{"formula": "bilayer of ZrSSe (S-Zr-Se from the bottom) on ZrSSe (Se-Zr-S from the bottom) in AcB AcB stacking", "case": "stacking sequence read from the bottom up, capital letters denote anions", "xc": "optB86b-vdW", "remark": "not checked against measurements; sensitive to the choice of valence shells", "energy relative to AcB CbA stacking [meV per unit cell]": -26.93, "interlayer spacing between the facing atomic planes [Å]": 2.930}